Computed values

Cs3Cr3Sn2Bi6Sb [Pm]; r²SCAN; volumetric mass density: 6.29 g cm⁻³; cohesive energy (E_coh): 2.47 eV per atom; Fermi-level density of states: 0.584 per eV per atom
MgSiF6 [Fm-3m]; r²SCAN; volumetric mass density: 2.84 g cm⁻³; formation energy with respect to competing phases: 10 meV atom⁻¹; cohesive energy (E_coh): 5.03 eV per atom